Computed values

regular O atom (as a self-trapping site) near the interface of SiO2 on the polar faces of 4H-SiC (model 3), a-SiO₂, 1.1 Å from interface 1 with the Si-terminated (0001) face of 4H-SiC, 2-Si-bonded site / HISS (remark: one site in one model; shallow levels aren't counted) / stable charge across the gap of 4H-SiC: 0.00 e